DFT results

β-gallium sesquioxide, Bi incorporated on the Ga sublattice (Bi_{Ga}), 6-fold O-coordinated Ga site, mean distance 2.00 Å, total magnetic moment 1 μB for q = +1 and 0 μB for q = 0 | DD-r²SCAN (remark: the host also self-traps holes; such values missed their lab check) | emission FWHM at 0 K for hole capture in charge state 0 0.53 eV
Ir(111)-(2×2)-O (fcc hollow, 1/4 ML), band of the bend of CH bonded to two C, Ir and Pt (mixed with the C-C stretch of CH bonded to two C and Pt; C-C stretch of CH2 bonded to C and Ir; the highest in wavenumber of 4 such; one mode per cell) at the reacting site after the step Pt(MeCp)Me3 → C9H15Pt* + H* (Pt(MeCp)Me3 dissociates at a C-H bond of the ring's methyl), in-plane cell area of 1.0 nm² | DFT (PBEsol) (remark: such values missed their lab check in r2SCAN+rVV10; the product may have lower forms) | harmonic frequency 1163 cm-1
N vacancy with added O near the Al2O3/Al0.25Ga0.75N(0001) interface, interface 1 (Al2O3 on Ga-polar Al0.25Ga0.75N(0001)), 1.5 Å into the Al0.25Ga0.75N | r2SCAN meta-GGA (remark: one site in one model; the defect moves or rebonds away from this site; a lower state of another sort isn't counted; not checked against measurements) | O binding energy E_b (free-atom reference, E_F at the Al0.25Ga0.75N VBM, positive = bound) 5.56 eV
InGaZnO4, recoiling O atom, layered, Ga/Zn-ordered structure, axes b < a < c, bonded to 1 Ga and 3 In, 182-atom cell at 0 K, kicked along [-0.05 1 0.05], 39° from pointing at a bonded neighbour, on a line that passes 0.5 Å from the O atom 3.3 Å ahead, one trajectory after a recoil of 15.7 eV | r²SCAN molecular dynamics (remark: may be off, as a trajectory didn't conserve energy well) | displacement of the primary knock-on atom from its lattice site at 27.9 fs 2.54 Å | displacement of the primary knock-on atom from its lattice site at 41.22 fs 3.15 Å | displacement of the primary knock-on atom from its lattice site at 64.1 fs 3.85 Å | displacement of the primary knock-on atom from its lattice site at 94.28 fs 3.92 Å | displacement of the primary knock-on atom from its lattice site at 139.28 fs 3.92 Å | displacement of the primary knock-on atom from its lattice site at 209.83 fs 3.53 Å
amorphous Ga-Zn oxide (Ga:Zn = 1:1), O atom (bonded to 2 Ga and 1 Zn at 1.81 to 1.93 Å), defect-free, quenched sample 3 | r2SCAN meta-GGA (remark: such values missed their lab check; a learned potential made the glass) | ¹⁷O quadrupolar coupling constant C_Q 5.26 MHz | electric-field-gradient (EFG) asymmetry η 0.57
H2O2-mediated Ti–O bond scission in the TiO2 model cluster Ti(OH)2F-OTi(OH)3 in water without cleavage of the etchant's O–O bond, pathway with the entering group first bound to the metal, at 1 M etchant with 3 more explicit waters | ωB97M-V/C-PCM//B3LYP-D4 (remark: this method missed its lab check; the change with temperature is unreliable; the metal has fewer neighbors than in many solids, so may react far more easily than its film; the metal may hold too few waters; ωB97M-V's barriers on metals are below measured ones; forms with a further bridge, which can be much lower, were left out) | decadic logarithm of the Eyring–Polanyi rate per bond in s⁻¹ at 80 °C with etchant at 1 mol dm⁻³ 3.7
hydroxylated α-Al2O3(0001), with 15.3 bridging OH per nm², O atom (in C4H10AlO4; bonded to C and O; accepting an H bond from O) of the adsorbed product of the step O-AlMe(OiPr)* + O3 → O-Al(OiPr)(OOOMe)* (earlier: AlMe2(OiPr) monomer binds at O-H and loses Me as CH4), coverage 0.73 per nm² | PBEsol ΔSCF on r²SCAN+rVV10 geometries (remark: its lab check passed, but had no case like this; the product may have lower forms; less sure, as electrons probably drifted into a level that the hole pulls down) | O 1s core ionization energy (relative to the vacuum level of the surface with no adsorbate, calibrated using one experimental peak) 537.68 eV | E_B(O 1s) − E_B(substrate O 1s) 3.34 eV
dissociation of adsorbed WCl into adsorbed W and Cl on the Si-terminated (112) surface of tetragonal WSi2 at an initial oxygen coverage of 14.5 atoms/nm², in-plane cell area 1.24 nm² | rev-vdW-DF2 (remark: this method missed its lab check on clean surfaces' barriers; the surface itself rearranges; the layer rearranges into a higher form than its reference, and a lower one may exist; the layer has a lower arrangement that the search missed; the barrier may be too high, as the path starts above the reactants' lowest state; may include a further rebuilding of the surface; no saddle, and the path may rise further) | energy barrier of the proposed pathway from the adsorbed reactant 1.14 eV
lone lead adatom on suspended monolayer 1H-WS2 with one oxygen dopant replacing an S atom of the upper face | HSE06+rVV10 on r²SCAN+rVV10 geometries (remark: the same calculation in r2SCAN+rVV10 missed its lab check) | E_b at the lowest-energy site, relative to the free atom (positive = bound) 1.00 eV | transition-state energy for penetration relative to the free atom 6.39 eV | energy of the most strongly bound site measured from the adatom state on the pristine sheet -0.05 eV | transition-state energy for passing through the sheet, relative to an adatom on the pristine sheet 7.33 eV
cubic scandium sesquioxide in No. 206, interstitial Ca (Ca_{i}) diffusion, path: the lowest for long-range travel, charge +2 | r2SCAN meta-GGA (remark: not checked against measurements) | activation barrier for hopping 2.25 eV | pressure derivative of the migration barrier, dE_m/dP 5.6 Å^3 | rate of change of the diffusion barrier with equibiaxial tensile strain in the (001) plane, lowest value over orientations -190 meV/% | maximum ∂E_m/∂ε_biax over orientations, (001) plane, tensile strain positive 9 meV/% | lower limit over orientations of the slope of hopping barrier versus tensile strain, uniaxial loading along [110] -148 meV/% | maximum strain derivative of the migration barrier over orientations, uniaxial stress along [110] (tensile strain positive) 69 meV/%
rock salt magnesium monoxide, Ti–H defect pair (Ti_{Mg}–H_{i}), charge +1, C3v symmetry, local vibrational mode: the 2nd highest of 2, 2-fold degenerate | HSE06 at r²SCAN's lattice | harmonic vibrational frequency 1472 cm-1
CH3OH* → CH3O* + H* on Ru(0001) precovered with 2.0 CH2CHCHCH2/nm², in-plane cell area 1.02 nm² | harmonic transition-state theory on rev-vdW-DF2 (remark: this method missed its lab check on clean surfaces' barriers) | base-10 logarithm of the forward reaction rate constant in s⁻¹ at 200 °C 9.2 | base-10 logarithm of the forward reaction rate constant in s⁻¹ at 300 °C 9.8 | base-10 logarithm of the forward reaction rate constant in s⁻¹ at 400 °C 10.3 | log₁₀(k_−1/s⁻¹), reverse step, per site with θ = 1 for each reacting adsorbate, T = 300 °C 3.9
amorphous Ga-Zn oxide (Ga:Zn = 5:1), O atom (bonded to 3 Ga; 3.23 Å from the defect) at interstitial H (charge +1; as a hydroxyl; nearest metals Ga at 2.4 Å, Ga at 2.4 Å, Ga at 2.4 Å, Ga at 2.5 Å and Ga at 2.9 Å) | r2SCAN meta-GGA (remark: not checked against measurements; a learned potential made the glass; without the cell's charged background, about 0.2 eV higher per unit of positive charge; with the core hole its sign may differ) | initial-state O 1s core-level shift (CLS) from the mean O binding energy in the defect-free film 0.49 eV | initial-state O 1s core-level shift (CLS) from the same atom's binding energy in the pristine structure 0.12 eV
diamond cubic elemental silicon in No. 227, Pt–C defect pair (Pt_{Si}–C_{i}), spin-polarized, total moment 1 μB at charge state +1 and 0 μB at charge state 0, not the lowest-energy structure but a metastable one at charge state 0 | HSE06 + one-dimensional multiphonon theory (remark: the same atoms are lower as another defect; a lower electronic state was found; other routes probably dominate; such values missed their lab check badly, and real capture can be far faster) | hole-capture cross section of the 0 charge state at 300 K, direct multiphonon process 1.7e-19 cm² | hole-capture cross section of the 0 charge state at 150 K, direct multiphonon process 2.2e-20 cm² | hole-capture cross section of the 0 charge state at 450 K, direct multiphonon process 7.1e-19 cm² | nonradiative hole capture coefficient at 300 K, direct multiphonon emission, for a centre initially in charge state 0 2.6e-12 cm³/s | E_a(σ_p) near 300 K, q = 0 before capture 0.09 eV
Ru2Al3 in I4/mmm, K migration by the vacancy mechanism, on Ru's site, paired with a vacancy of Ru | PBEsol on r²SCAN geometries (remark: not checked against measurements; may not be converged with the cell's size) | binding energy of the solute–vacancy pair (positive values mean binding) 1.95 eV
monoclinic ZrO2 in P21/c, N on O's site next to Ti on Zr's site, charge +2, at a 3-fold site of O, C1 symmetry | PBEsol at r²SCAN's lattice | bond length r(N–O) in the defect centre 1.360 Å
N2 on CH2CHCH2-precovered Rh(111) (3.0 CH2CHCH2/nm²), in-plane cell area 1.01 nm² | rev-vdW-DF2 (remark: this method missed its lab check on clean surfaces) | adsorption energy E_ads (negative = bound) -0.59 eV | change in adsorbate binding energy from the clean surface (positive = weakened, negative = strengthened) 0.05 eV
La on Hf's site near the interface of amorphous HfO2 on amorphous InGaZn4O7, 0.8 Å into the amorphous HfO2 from interface 1, at a site bonded to 5 O | HSE06 hybrid DFT (remark: one site in one model; this method missed its lab check) | 17O isotropic hyperfine interaction at the main spin-bearing atom, charge state 0 -86.1 MHz
hydroxylated monoclinic HfO2(-111), with 2.3 terminal OH, 2.3 bridging OH and 2.3 H2O per nm², F atom (in C4F5; bonded to C; F-C 1.36 Å; one of 3 alike) of reacted hexafluorobutadiene (split into F (on Hf) and C4F5 (on O)), coverage 0.76 per nm² | PBEsol ΔSCF on r²SCAN+rVV10 geometries (remark: not checked against measurements; other products may be lower) | core-level F 1s binding-energy shift (relative to F bonded to C in gaseous C4F6, a weighted mean over 6 such atoms) -2.38 eV
amorphous In-Zn-O with In:Zn = 1:5, In atom (bonded to 6 O; 3.76 Å from the defect) at an O vacancy holding one H (charge +1; as H on metal; the missing O was bonded to 1 In and 3 Zn; nearest metals Zn at 2.1 Å, Zn at 2.2 Å, Zn at 2.4 Å, In at 2.4 Å and Zn at 3.1 Å) | r2SCAN meta-GGA (remark: not checked against measurements; a learned potential made the glass; without the cell's charged background, about 0.2 eV higher per unit of positive charge; with the core hole its sign may differ) | initial-state In 1s core-level shift (CLS) from the mean In binding energy in the defect-free film 0.27 eV | initial-state In 1s core-level shift (CLS) from the same atom's binding energy in the pristine structure 0.20 eV
Nb4N3 in I4/mmm, Mn migration by the vacancy mechanism, on Nb's site, paired with a vacancy of Nb, rich limits set by the pure elements or spontaneous vacancies, ignoring other compounds | optB86b-vdW on r²SCAN geometries (remark: the same calculation in r2SCAN missed its lab check; diffusion in real samples may be far faster) | activation energy of diffusion with equilibrium vacancies, Nb-rich 5.15 eV | activation energy of diffusion with equilibrium vacancies, N-rich 3.14 eV
β-phase Si3N4(0001) with surface group densities of 6.0 nm⁻² (NH2) and 6.0 nm⁻² (NH), reaction N-SiHCl2* + NH2 → N-SiHCl(NH2)* + Cl (ligand's substitution by a radical; following N-H* + SiHCl3 → N-SiHCl2* + HCl; the grafted Si is bonded to one NH of the surface), A = 1.50 nm² per surface cell | r²SCAN+rVV10 | ZPE(TS) − ZPE(separated reactants) 0.12 eV | change in zero-point energy from the separated reactants to the separated products 0.16 eV
the gas-phase oxidative addition RuCl4 + N2H4 → Ru(NH2)2Cl4 | ωB97M-V//ωB97X-D3(BJ) (ωB97X-V for some structures) (remark: this method missed its lab check on activation energies; DFT didn't confirm the whole path; a ground state's spin is unsure; spin-contaminated; a lower saddle may exist) | enthalpy of the singlet transition state for step 1 of 2 relative to the separated reactants at 298 K -78.9 kJ/mol
OsSi in Pm-3m, free-standing 0.76 nm thick (111) film, 9 atomic layers, both faces Si-terminated | PBEsol on rescaled r²SCAN geometries (remark: this method missed its lab check on elements' work functions) | work function 5.15 eV
dissociation of adsorbed cyclo[CH2CH2CH2CHCH] into adsorbed cyclo[CH2CH2CHCHCH] and adsorbed H on the Ni/Si-terminated NiSi(010) slab (axis convention b < a < c) | optB88-vdW//rev-vdW-DF2 (remark: not checked against measurements) | energy of reaction with all species adsorbed separately 0.30 eV
wurtzite AlN in P63mc, Mn on Al's site, charge 0, spin 2, about C3v symmetry, nucleus: Mn with 4 N at 1.91 to 1.99 Å, part of the defect and with the most spin | r²SCAN on HSE06 geometries | spin-up minus spin-down electron count in the atom's Voronoi cell 3.664 electrons
a-SiO2 with 4.1 F atoms/nm², etch step (*O)3SiF + HCl(g) → (*O)2SiClF + *OH (HCl breaking the Si-O back bond), Si site, starting coordination 1 F (1.56 Å) + 3 O (1.61, 1.62, 1.64 Å), rupture of the 1.64 Å bond, lateral cell area 1.45 nm² | HSE06-D3(BJ)//r²SCAN+rVV10 (remark: not checked against measurements; one patch of a glass that a learned potential made; one site of one small amorphous model; the surface is metastable, as it has a lower form) | adsorption energy E_ads before reaction (negative = exothermic) -0.31 eV | E(product) − E(separated reactants) -0.73 eV | net energy change from non-interacting reactants to product at the preferred site among those tested -0.86 eV
LiNbO3-type lithium metatantalate, interstitial Fe (Fe_{i}) | r2SCAN meta-GGA | net atomic charge of Fe from Bader analysis, defect charge state +6 1.96 e | net atomic charge of Fe from Bader analysis, defect charge state 0 0.89 e | net atomic charge of Fe from Bader analysis, defect charge state -2 0.12 e
amorphous In-Zn-O with In:Zn = 1:3, O atom (of a hydroxyl; neighbours Zn at 2.04 Å (which has 4 O), Zn at 2.07 Å (4 O), In at 2.31 Å (6 O); H at 1.005 Å; 1.01 Å from the defect) at interstitial H (charge +1; as a hydroxyl; nearest metals Zn at 2.2 Å, Zn at 2.5 Å, In at 2.7 Å, In at 2.8 Å and Zn at 2.8 Å) | LAK ΔSCF on r²SCAN geometries (remark: a learned potential made the glass; without the cell's charged background, about 0.2 eV higher per unit of positive charge) | ΔE_B(O 1s) with respect to the pristine-film O average 1.56 eV
aqueous-phase reaction of F⁻ with Si(SiH3)F2-SiH3 (Si cluster model) that breaks the Si-Si bond, 2 extra explicit H2O, [etchant] = 1 M, associative alternative to the lowest pathway found | ωB97M-V/C-PCM//B3LYP-D4 (remark: this method missed its lab check; rough, as a constrained structure stands in for a saddle) | overall free-energy barrier ΔG‡ (25 °C, largest climb from the reactants or any earlier minimum) 58.3 kJ/mol
V_O defect in the interface region of a-Y2O3 on a-SiO2, 3.0 Å from interface 1 in a-SiO2, coordinated by 2 Si | TASK (remark: one site in one model; one charge is only metastable; the same calculation in HSE06 missed its lab check) | (+1/0) charge transition level above the VBM of amorphous Y2O3 -0.01 eV
amorphous In-Zn oxide (In:Zn = 2:1), In atom (with a share of the trapped electrons; neighbours O at 2.13, 2.13, 2.15 and 2.53 Å; nearest metal In at 2.84 Å; 2.26 Å from the defect) at an O vacancy holding one H (charge -1; as H on metal; the missing O was bonded to 4 In; nearest metals In at 2.0 Å, In at 2.2 Å, In at 2.3 Å, In at 2.6 Å and Zn at 3.5 Å) | r2SCAN meta-GGA (remark: such values missed their lab check, which had only other elements; a learned potential made the glass; it may ionize in a larger cell; metals trap two of the electrons, and in HSE06 such forms are almost never as stable as charge +1; the sign means little, as η is near 1) | nuclear quadrupole interaction constant C_Q(¹¹⁵In) -181 MHz | electric-field-gradient (EFG) asymmetry η 0.94